* Sc₄AuCu₂Ga (space group R-3m): HSEsol density of states within about 0.2 eV of the Fermi energy 0.525 states/eV per atom
* La₂YCu₃O₆ (space group C2/m), -1.5% biaxial strain in the (001) plane: PBEsol unit cell dimension a 15.35 angstrom, lattice parameter b 3.655 angstrom, c 7.189 angstrom, calculated density 5.442 g/cc, mean nearest-neighbour (NN) spacing 1.934 angstrom, d_min(O–first shell) 1.795 angstrom
* CrRh₂Ni₉ (space group P4/mmm): r2SCAN computed bandgap 0.00 eV
* CaGa₂Se₂Te₂ (space group Cccm), +3.6% biaxial strain in the (001) plane, other dimensions held: HSE06 computed bandgap 1.79 eV
* WNb2S4Se2 (space group P3m1): BEEF-vdW density of states within about 0.2 eV of the Fermi energy 0.720 states/eV per atom
* NbIr (space group P4/mmm), +2% uniaxial strain along [001], other dimensions held: PBEsol R at 589 nm 57.26 %, imaginary refractive index (589 nm) 3.515, refractive index at 193 nm 1.123, imaginary refractive index (193 nm) 2.499
* Ta₅Ru (space group Cmmm), +3% shear strain between [010] and [100]: revTPSS density of states within about 0.2 eV of the Fermi energy 0.755 states/eV per atom
* Cs₃AsS₄ (space group I-43m): r2SCAN computed smallest valence-to-conduction band gap at the same k-point 2.697 eV
* NaCl-type CsF: LDA hole eff. mass (directional harmonic avg.) 1.536 mₑ
* MnCo₇ (space group P-6m2): PBEsol (remark: doubtful) average volume per atom 10.3 Å³ per atom
* Mg₄Rh₂CoAu (space group R-3m): r2SCAN calculated density 7.644 g/cc, mean nearest-neighbour (NN) spacing 2.665 angstrom, unit cell dimension a 4.404 angstrom, c 21.68 angstrom, average nearest-neighbor distance at the 8-coordinate Co site 2.670 angstrom
* K₂TlNbO₄ (space group I-42m): HSE06 average volume per atom 20.6 Å³ per atom
* FeIr₂Ga (space group Fm-3m), at 6 GPa: LAK density of states within about 0.2 eV of the Fermi energy 0.506 states/eV per atom, Fermi-surface average of vF 3.418 10⁵ m/s, spin polarization P close to the Fermi level -12.25 %, largest local spin magnetic moment μ_spin 3.484 Bohr magnetons
* ZnBe₂S₃ (space group Cc): SCAN (remark: doubtful: it includes the strain energy of another functional's geometry) formation energy from the elements -1.15 eV per atom
* NbW3S5Te3 (space group P3m1): LDA+SOC density of states within about 0.4 eV of the Fermi energy 0.301 states/eV per atom
* SrAg₂AuGa₄ (space group I4/mmm), +3.6% uniaxial strain along [001], other dimensions held: r2SCAN (remark: doubtful) strain-induced change in total energy 6.640 meV/atom
* Ce₂Rh₃Al (space group R-3m), on the lattice of La2Rh3Al: MACE-MPA-0 (machine-learned potential) single-crystal elastic constant C44 20.31 GPa, VRH Poisson's ratio 0.341, polycrystalline longitudinal elastic wave velocity vl 4.084 km s⁻¹, speed of sound (shear waves, polycrystal) 2.008 km s⁻¹, ΘD (elastic) 249.3 K
* GaAl₄AsSb₄ (space group Imm2): revTPSS computed bandgap 0.73 eV
* MnFeSi₂ (space group Fm-3m): PBEsol density of states within about 0.2 eV of the Fermi energy 0.766 states/eV per atom, Fermi-surface average of vF 3.290 10⁵ m/s, GH 123.5 GPa, E_VRH 319.1 GPa, single-crystal elastic constant C11 419.2 GPa, single-crystal elastic constant C12 173.7 GPa
* CIP (space group Pmmn): HSE06+D3 computed smallest valence-to-conduction band gap at the same k-point 4.002 eV, hole eff. mass (directional harmonic avg.) 1.714 mₑ
* CrPt₄Ni₃ (space group I4/mmm), -3.6% uniaxial strain along [001]: LDA density of states within about 0.2 eV of the Fermi energy 1.568 states/eV per atom, spin polarization P close to the Fermi level 39.06 %, largest local spin magnetic moment μ_spin 1.846 Bohr magnetons
* Pb₅S₂SeTe₂ (space group I4mm), +1% biaxial strain in the (110) plane: AK13 computed bandgap 1.55 eV
* Pb₃Sn₃S₄Se₂ (space group P3m1), -3% uniaxial strain along [11-20], other dimensions held: HSE06 computed smallest valence-to-conduction band gap at the same k-point 0.364 eV, strain-induced change in total energy 7.078 meV/atom, uniaxial stress (tension positive) -2.890 GPa
* Ga3BiTe2 (space group I4/mmm): vdW-DF3-opt1 formation energy from the elements -0.13 eV per atom
* Cr4SnS8 (space group F-43m), spins tetrahedral: PBEsol largest local spin magnetic moment μ_spin 2.586 Bohr magnetons, E − E(FM start) 18.11 meV per Cr atom
* Ag₂PbSiO₄ (space group I-4), at 4 GPa: HSE06 volumetric strain -4.128 %
* NaBiTi2O6 (space group R3), -2.4% biaxial strain in the (0001) plane: mBJ hole eff. mass (directional harmonic avg.) 2.523 mₑ
* BiY₂FeO₆ (space group R3): MACE-MPA-0 (machine-learned potential) (remark: not the ground state) K0 135 GPa
* BaSbTe₂F (space group P4/mmm): r2SCAN K0 48 GPa
* SiS₂ (space group P4₂/nmc), on the lattice of GeS2: rVV10 mean nearest-neighbour (NN) spacing 2.211 angstrom, average nearest-neighbor distance at the 4-coordinate Si site 2.211 angstrom
* TaRh (space group Pmma): SCAN (remark: doubtful: it includes the strain energy of another functional's geometry) formation energy from the elements -0.54 eV per atom
* As₂OS₂ (space group P4/nmm): HISS (remark: doubtful: the gap is so narrow that the bands may be inverted) CBM effective mass 0.03 mₑ